First-principles data

rhombohedral In₂Al₂PBi₃ (R3m, No. 160)
functional: vdW-DF-C09
average volume per atom: 32 A^3/atom

triclinic antimony triselenide (P1̄, No. 2), on the lattice of Sb2S3
functional: rVV10
calculated minimum vertical band gap: 0.877 eV
experiment: unstrained Sb2Se3 (phase not stated): smallest direct gap = 1.17 eV (polycrystal, stoichiometric)

CaZrCl6 (Fm-3m)
functional: HSE06
remark: doubtful
hole effective mass m_h* harmonically averaged over directions: 1.880 m_e

rhombohedral HgCd₄SeTe₄ (R3m, No. 160), -0.75% biaxial strain in the (0001) plane
functional: HSE06
calculated minimum vertical band gap: 0.765 eV

tetragonal GePbS₄ (I4̄, No. 82)
functional: r2SCAN
average volume per atom: 27 A^3/atom

RbAlSi (P-6m2)
functional: WC
hole effective mass m_h* harmonically averaged over directions: 0.256 m_e
Voigt–Reuss–Hill shear modulus: 22.46 GPa
Hill-averaged Young's modulus: 54.99 GPa
c11: 102.7 GPa
c12: 32.93 GPa

orthorhombic B₃NP₂ (Imm2, No. 44), -3% uniaxial strain along [010]
functional: r2SCAN
average volume per atom: 9 A^3/atom

trigonal Pb₃Zr₂TiO₉ (P3m1, No. 156)
functional: MS2
remark: doubtful: it includes the strain energy of another functional's geometry
formation energy: -2.6 eV per atom

Ti2Rh2Co3Ni (Fmmm), +1.2% uniaxial strain along [001]
functional: PET-MAD-S 1.6 (machine-learned potential)
softest optical mode frequency at q = 0 (negative if unstable): 82.40 cm-1

monoclinic Pb₂Sn₂HgS₅ (Cm, No. 8), +1.5% biaxial strain in the (010) plane, other dimensions held
functional: r2SCAN
softest optical mode frequency at q = 0 (negative if unstable): 23.83 cm-1

trigonal Rb₂AgRhH₆ (P3̄m1, No. 164), -3% biaxial strain in the (0001) plane
functional: r2SCAN+D3(BJ)-ATM
strain energy: 4.799 meV/atom
mean in-plane stress (negative in compression): -1.724 GPa

tetragonal Ba₂HfSe₄ (I4/mmm, No. 139)
functional: SevenNet-l3i5 (machine-learned potential)
c44: 11.55 GPa
ν (Hill average): 0.330
v_L (polycrystal): 3.564 km s⁻¹
v_t (polycrystal): 1.794 km s⁻¹
Debye temperature (elastic): 189.2 K